{"compound": "rearranged NH2/NH-terminated amorphous Si3N4 after replacement of 1.7 NH2/nm² with Cl", "system": "cell area 1.16 nm²", "method": "r2SCAN+rVV10", "remark": "one patch of a glass that a learned potential made", "mean Bader charge before the modification (surface Si bonded to 1 Cl of the added atoms) [e]": 3.19, "mean Bader charge after the modification (surface Si bonded to 1 Cl of the added atoms) [e]": 3.14, "mean length of the intact back bonds to N before the modification (surface Si bonded to 1 Cl of the added atoms) [Å]": 1.767, "mean length of the intact back bonds to N after the modification (surface Si bonded to 1 Cl of the added atoms) [Å]": 1.751}
{"compound": "polar orthorhombic (Pca21) HfO2 with La on 6.25% of the cation sites, Gd on 6.25% of the cation sites and compensating vacancies on 3.12% of the O sites", "system": "stress-free, one quasi-random Hf28La2Gd2O62 cell, uniform polarization reversal through the tetragonal structure", "method": "r2SCAN+rVV10", "remark": "this method missed its lab check; includes an atom's hop to another site; real films switch at far lower fields", "intrinsic coercive field from the path's steepest slope (forward) [MV/cm]": 9.2, "intrinsic coercive field from the path's steepest slope (backward) [MV/cm]": 8.8}
{"compound": "an O vacancy near the interface of amorphous SiO2 on amorphous InGaZnO4", "system": "6.4 Å into the amorphous InGaZnO4 from interface 1, total charge +2, reaction: H in the O vacancy + H on a nearby anion → the vacancy + H2", "method": "r2SCAN + transition-state theory with a kT/h prefactor", "remark": "one path at one site in one model; the reactants have a lower arrangement; not checked against measurements", "log10 of the zero-point-corrected forward rate per second (at 125 °C)": 2.8, "log10 of the zero-point-corrected forward rate per second (at 400 °C)": 7.2}
{"compound": "HfCl4 on pristine cubic (bixbyite) Y2O3(111)", "system": "non-dissociative adsorption, θ = 0.52 nm⁻²", "method": "r2SCAN+rVV10", "remark": "at best metastable, as a reacted form is lower in r2SCAN+rVV10", "net Bader charge on the adsorbate [e]": -0.37, "vacuum level shift on adsorption [eV]": 0.49}
{"compound": "isolated slab with 8 metal-atom layers built from bulk ferroelectric Pca21 HfO2 in the (001) orientation", "system": "polar axis along c, 2 H2O adsorbed on each surface and 1 H⁺ transferred from the positive to the negative surface per 26 Å² cell", "method": "r2SCAN+rVV10", "remark": "not checked against measurements", "mean bond length of OH bound to 2 cations (at the polarization's negative face) [Å]": 2.18, "mean Bader charge of OH bound to 2 cations (at the polarization's negative face) [e]": -0.68, "mean bond length of H2O bound to 1 cation (at the polarization's negative face) [Å]": 2.24, "mean Bader charge of H2O bound to 1 cation (at the polarization's negative face) [e]": -0.02}
{"compound": "Σ9 (111)/(-1-15)[1-10] asymmetric tilt grain boundary in rock-salt TaC", "method": "RPBE", "remark": "not checked against measurements", "work of separation [J/m²]": 3.40}
{"compound": "WCl3 + Br⁻ channel of DEA to gaseous WCl3Br", "method": "PBE0-D3(BJ)//ωB97X-D3(BJ)", "remark": "not checked against measurements", "thermochemical threshold energy at 0 K [eV]": -0.01}
{"compound": "clean (0001) surface of ruthenium", "system": "reaction [C5H9O2]* + Hf(NMe2)4 → NMe2* + [C5H9O2]Hf(NMe2)3* (Hf(NMe2)4 = tetrakis(dimethylamido)hafnium) at a full inhibitor layer of pivalic acid (bound by tBuCOOH → C5H9O2* + ½ H2; 3.8 per nm²), less one molecule per cell,, supercell area 1.57 nm², p_gas = 10 Pa", "method": "transition-state theory on rev-vdW-DF2//r2SCAN+rVV10", "remark": "not checked against measurements; a chelated product may be lower; a product has no bond to the surface, and might desorb; the product can fall back, so it assumes a further step that takes 1 s; with estimated vibrations", "log10 of the net rate per site in s⁻¹, ignoring competing reactions (150 °C)": -21.5, "log10 of the net rate per site in s⁻¹, ignoring competing reactions (250 °C)": -18.7, "log10 of the net rate per site in s⁻¹, ignoring competing reactions (350 °C)": -16.8}
{"compound": "gas-phase reaction Zr(MeCp)(OH)3 → Zr(MeCp)(OH)2 + OH", "method": "ωB97M-V//PBE0-D3(BJ)", "remark": "not checked against measurements", "bond dissociation enthalpy at 298 K [kJ/mol]": 491.8, "Gibbs energy of reaction at 298 K and 1 bar [kJ/mol]": 445, "Gibbs energy of reaction at 500 K and 1 bar [kJ/mol]": 414, "Gibbs energy of reaction at 700 K and 1 bar [kJ/mol]": 384}
{"compound": "amorphous In-Ga-Zn oxide (In:Ga:Zn = 2:1:1)", "system": "O atom (bonded to 1 In, 1 Ga and 2 Zn; 2.95 Å from the defect) at an O vacancy holding one H (charge -1; as H on metal; the missing O was bonded to 3 In and 1 Zn; nearest metals Zn at 1.9 Å, In at 2.2 Å, In at 2.2 Å, In at 2.8 Å and Zn at 3.5 Å)", "method": "r²SCAN", "remark": "such values missed their lab check; a learned potential made the glass; it may ionize in a larger cell; metals trap two of the electrons, and in HSE06 such forms are almost never as stable as charge +1", "quadrupole coupling C_Q of ¹⁷O [MHz]": 2.66, "field-gradient asymmetry η": 0.49}
{"compound": "the reaction H2O* → OH* + H* on Si-terminated TaSi2(10-12)", "method": "RPBE//rev-vdW-DF2", "remark": "the surface itself rearranges", "activation barrier from the adsorbed reactant [eV]": 0.66, "energy of the transition state relative to the gas-phase reactant [eV]": 0.60}
{"compound": "(0001) face of graphite", "system": "one impact of a neutral 14 eV Ar atom, incident angle 60° (0° = normal), undeflected path 1.62 Å from one C and 0.99 Å from a second, both in the top layer, sample at 0 K, depths referenced to the topmost host atom, negative outward", "method": "r2SCAN molecular dynamics", "remark": "one trajectory, not a mean", "kinetic energy of the projectile (at 1.3 fs) [eV]": 14.03, "kinetic energy of the projectile (at 9.2 fs) [eV]": 13.99, "kinetic energy of the projectile (at 17.1 fs) [eV]": 13.85, "kinetic energy of the projectile (at 25.1 fs) [eV]": 13.37, "kinetic energy of the projectile (at 33.3 fs) [eV]": 12.20, "kinetic energy of the projectile (at 42 fs) [eV]": 10.74}